[LAK] oxygen vacancy in TaN(001)/amorphous SiO2/TaN(001) capacitor stack with 4.0 nm⁻² of additional oxygen, in a-SiO2, 8.0 Å from the outermost atomic plane of the electrode at interface 2, coordinated by 2 Si, 8.0×10¹³ cm⁻² (remark: one site in one model; in the electrode's N vacancy, the O ends in a void beside the site; not checked against measurements): O scavenging energy, site to electrode interstitial (negative if favorable) = 3.27 eV, energy to transfer this site's O onto an already vacant N site of the electrode (negative if energetically favourable) = 3.59 eV